First-principles data

We ran r²SCAN+rVV10 on the reaction Hf(NEtMe)4 → C12H31HfN4* + H* (by C-H scission; Hf(NEtMe)4 = tetrakis(ethylmethylamido)hafnium) at a full inhibitor layer of aniline (bound by aniline → C6H6N* + ½ H2; 2.7 per nm²) on bare W(110) (1.48 nm² cell) (remark: not checked against measurements; a product has no bond to the surface, and might desorb) and found that its energy change of reaction from isolated reactants to adsorbed products is -0.39 eV. When the reaction HfCl4 → HfCl3* + Cl* on amorphous HfO$_{2}$ bearing 6.7 fluorine atoms per square nanometer (A = 1.19 nm², P = 10 Pa) is calculated with transition-state theory on ωB97M-V//r²SCAN+rVV10 (remark: r2SCAN+rVV10 missed its lab check on sticking probabilities; a lower path may exist; an unconfirmed saddle; one patch of a glass that a learned potential made; the saddle may be that of another motion; the slab has a lower form; with estimated vibrations), the common logarithm of the rate coefficient for the reverse process (per second) at 250 °C is 7.7. We ran HSE06-D3(BJ)//r²SCAN+rVV10 on the reaction O-H* + HfCl4 → O-HfCl3* + HCl at a full inhibitor layer of phenol (bound by phenol + OH* → C6H5O* + H2O; 4.1 per nm²), less one molecule per cell, on OH-terminated amorphous SiO$_{2}$ (4.1 OH nm⁻²) (cell footprint 1.45 nm²) (remark: not checked against measurements; one patch of a glass that a learned potential made; the slab has a lower form) and found that its apparent barrier (transition state vs. separated reactants) is 0.77 eV, its activation energy from the adsorbed state is 1.49 eV, its inhibitor-induced shift in transition-state energy (inhibited minus uninhibited surface, each at its best site) is 1.50 eV, its energy change of reaction from isolated reactants to adsorbed products is 0.16 eV and its reaction energy including product desorption, relative to the separated reactants is 0.14 eV. We ran r²SCAN+rVV10 on tetrakis(dimethylamido)hafnium adsorbed on a full inhibitor layer of CF3C2H4SH (bound by CF3C2H4SH → C3H4SF3* + ½ H2; 5.7 per nm²) on clean Ru(0001) surface (cell footprint 1.57 nm²) and found that its nearest-neighbor distance from the molecule's H to inhibitor F is 2.51 Å, its height of the precursor Hf atom above the topmost heavy atom of the undisturbed layer is 3.8 Å and its net Bader charge of the adsorbed molecule is 0.19 e.